Mg₁₂In₃Bi in No. 123, neutral bismuth on the magnesium site (site 5 of 5), relative to the pure elements, supercell of 32 atoms by HSE06 (remark: doubtful: it includes the strain energy of another functional's geometry) => defect formation energy 0.2 eV
V4GaGeC2 in P-6m2 by r2SCAN+D3(BJ) => density of states N(E) averaged over approximately E_F ± 0.2 eV 0.487 states/eV per atom
ilmenite-type CuVO₃ in No. 148, rhodium substitutional on copper, site fraction 1/8 by r2SCAN => unit-cell parameter a 4.947 Å, lattice constant c 14.01 Å, ⟨d_NN⟩ (dopant site, 6-fold coordination) 2.061 Å, per-atom volume change ΔV/V_0 0.337 %
ordered BeHg₀.₅Zn₀.₅Te₁.₂₅Se₀.₇₅ in No. 8 by r2SCAN => m_h* (harmonic average over directions) 0.320 mₑ, mixing enthalpy with respect to P3m1 Be₂HgZnTe₄ and P3m1 Be₂HgZnSe₄ 18.01 meV atom⁻¹
Ti5Te4 in I4/m, Cr substituting for Ti (12-fold site), 1 in 15 by r2SCAN+rVV10 => substitution energy 1.4 eV
MgMn₂F₆ in No. 148 by HSE06 => V/N 16 Å3/atom
ordered Cd₀.₅Hg₀.₅Se₀.₅Te₀.₅ in No. 8 by Stillinger-Weber (force field) => V/N 31 Å3/atom
Sc₂BiSbTe₆ in No. 6, freestanding sheet, layer count 1 by rVV10 (remark: doubtful) => electron affinity χ 3.7 eV
Pt3Sn in P63/mmc, (0001) surface, 6.9 Å film by TASK => computed band gap 0.0 eV
Ti4Co in I4/m, (100) surface, 3.5 Å film by HISS (remark: doubtful: it includes the strain energy of another functional's geometry) => E_surf 2.4 J/m2
ordered Ba₄Si₀.₅Ge₀.₅Br₄ in No. 2 by r2SCAN => effective mass of electrons 0.56 mₑ
beta-Sn₃N₄ by MACE-MPA-0 (machine-learned potential) => formation enthalpy 0.2 eV/atom
YNb₂Pd₉ in No. 139, zinc substitutional on palladium (site 1 of 4), site fraction 1/18 by HISS => density of states N(E) averaged over approximately E_F ± 0.4 eV 0.305 states/eV per atom
(11-20) Co₄NiCu₂ surface in No. 160, 4.9 Å thick film by PBEsol => magnetization M 1.1 μB per atom
CsCl-type CoSi in No. 221 by r2SCAN => density of states N(E) averaged over approximately E_F ± 0.4 eV 0.498 states/eV per atom, spin polarisation of the electronic states near the Fermi level -65.10 %, maximum local spin moment 0.945 Bohr magnetons
RhAl₃ in No. 136, neutral rhodium vacancy defect, supercell of 32 atoms, under rhodium-rich conditions by PBEsol => defect formation energy 2.8 eV